First-principles data

| formula | case | theory | remark | transition level ε(+2/0) measured down from the CBM [eV] | transition level ε(+2/0) measured from the VBM [eV] |
|---|---|---|---|---|---|
| self-trapped holes (a peroxide at charge +2) in amorphous InGaZnO4 of low density (5.24 g/cm³) | on atoms within a few Å of an O site at the top of the valence band, originally bonded to Zn at 1.83 Å, Zn at 1.90 Å, In at 2.11 Å | HISS | a learned potential made the glass; not checked against measurements, and a related check on crystals missed; one site in one model | 2.59 | 0.85 |